Computed values

Q: What does PBEsol+DMFT at 600 K with a fixed double counting, paramagnetic give for Mn2VGa (Fm-3m) (double counting: fixed, kelvin: 600)?
A: The paramagnet's gap by DMFT is 0.0 eV, the mass enhancement by DMFT is 3.30, the electronic heat capacity coefficient γ by DMFT, per formula unit is 45.0 mJ/(mol K²), the paramagnet's largest lasting local moment along one axis by DMFT is 1.70 μB and the largest instantaneous local moment along one axis by DMFT is 2.61 μB.

Task: estimate the r2SCAN result for tetragonal Cu10ZnAl7Ti2Se20 (I-4).
Answer: volume 21.8 Å³ per atom

Q: What does HSE06+D3 give for trigonal MnGeTeO6 (P-31c)?
A: The formation energy is -1.56 eV per atom.

Task: estimate the a study of an altermagnet's splitting in HSE06 (with r2SCAN+U's k-mesh correction) result for orthorhombic Co2IBr3 (P2221) (remark: from a coarse k-mesh).
Answer: mean altermagnetic splitting in HSE06 0.036 eV